When orthorhombic LiFeAsO₄ (lithium iron arsenate) (C222₁, no. 20) is calculated with r²SCAN+U, the calculated minimum vertical gap between the valence and conduction bands is 2.32 eV.
When monoclinic CsFeSe₂ (C2/c, no. 15) is calculated with r²SCAN+rVV10, the max. atomic moment is 3.36 μ_B, the net magnetization is 0.00 T and the energetic preference for ferromagnetism over the lowest-lying alternative ordering is -562 meV per magnetic atom.
We ran r²SCAN+U on monoclinic Ba₂Mn₂Fe₇GaO₁₆ (P2, no. 3) and found that its rigidity modulus is 46 GPa and its modulus of elasticity is 122 GPa.
When Al2IrO6 (P42/mnm) is calculated with DFT-r2SCAN, the cell volume per atom is 9.5 Å^3/atom.
When Ba12Lu5Bi9O42 (C2/m) is calculated with r²SCANh, the cell volume per atom is 15.7 Å^3/atom.
We ran DFT-r2SCAN on cubic Co₆RhPt (Fm-3m, no. 225) and found that its energetic preference for ferromagnetism over the lowest-lying alternative ordering is 156 meV per magnetic atom.
We ran r²SCAN+U on hexagonal CuFeSc₂O₅ (P-6m2, no. 187) and found that its energy relative to competing phases is 45 meV per atom.
When monoclinic NbMoMn₃P₅ (P2₁/m, no. 11) is calculated with r²SCAN+rVV10, the max. atomic moment is 3.23 μ_B, the net magnetization is 0.00 T, the magnitude of the spin polarization at the Fermi level is 0.00 % and the energetic preference for ferromagnetism over the lowest-lying alternative ordering is -31 meV per magnetic atom.
When rhombohedral Mg₃Be₄P₄S (R-3m, no. 166) is calculated with r²SCAN+rVV10, the density is 2.49 g cm⁻³, the energy relative to competing phases is 2 meV per atom and the atomization energy per atom is 3.95 eV/atom.
When tetragonal MnFe₂IrB₂ (I4₁md, no. 109) is calculated with DFT-r2SCAN, the rigidity modulus is 133 GPa and the modulus of elasticity is 324 GPa.
When orthorhombic MgB₂C₂ (Cmce, no. 64) is calculated with r²SCAN+rVV10, the E_f is -0.23 eV/atom.
When the (221) surface of cubic Lu₃Sc₅Ni₈ (Pm-3m, no. 221) (spin-restricted) is calculated with DFT-r2SCAN, the γ_surf is 1.58 J/m^2.
When monoclinic Li₃Nb₃Mo₄B₂₀ (P2/m, no. 10) is calculated with DFT-r2SCAN, the density is 5.55 g cm⁻³, the energy relative to competing phases is 103 meV per atom, the atomization energy per atom is 6.16 eV/atom and the density of states at the Fermi energy is 0.21 per eV per atom.
When orthorhombic CaCO₃ (calcium carbonate) (C222₁, no. 20) is calculated with DFT-r2SCAN, the density is 3.30 g cm⁻³, the energy relative to competing phases is 299 meV per atom and the atomization energy per atom is 5.78 eV/atom. As measured, CaCO3 (R-3c) has a density of 2.7 g/cm³ (298 K) and a cohesive energy of 5.916 eV per atom.
We ran r²SCAN+rVV10 on monoclinic ThCu₅Sb₃ (Pm, no. 6) and found that its net magnetic moment μ is 0.00 μB/atom.
We ran DFT-r2SCAN on tetragonal ThOs₄B₄ (P4₂/n, no. 86) and found that its density is 14.91 g cm⁻³, its energy relative to competing phases is -47 meV per atom, its atomization energy per atom is 7.50 eV/atom and its density of states at the Fermi energy is 0.05 per eV per atom.